ordered K₀.₅Na₀.₅NO₂ [Pmm2] by HSE06 => calculated E_g 4.15 eV
As2 Ba1 Tc2 [I4/mmm] by r²SCAN => calculated E_g 0.00 eV
zircon-type YAsO4 [I41/amd] by DD-r2SCANH with spin-orbit coupling => calculated E_g 7.78 eV
KSnF3 [R3c] by G0W0 with spin-orbit coupling => calculated E_g 7.03 eV
SrUO4 [Cmmm] by HSE06 => calculated E_g 3.89 eV
dolomite-type SrSn(BO₃)₂ by HSE06 => calculated E_g 5.77 eV
tsumoite (bismuth monotelluride) by r²SCAN => calculated E_g 0.16 eV
strontium fluorapatite (Sr₅(PO₄)₃F) by HSE06 => calculated E_g 7.13 eV
Al1 In1 S4 Si1 [I222] by r²SCAN => calculated E_g 3.08 eV
Co1 Cs1 H5 Rb1 [P2₁/m] by HSE06 => calculated E_g 3.22 eV
ordered LiBr₁.₅Cl₀.₅O₂ [P2] by HSE06 => calculated E_g 3.47 eV
N2 Nb1 Y1 [P6₃/mmc] by HSE06 => calculated E_g 0.33 eV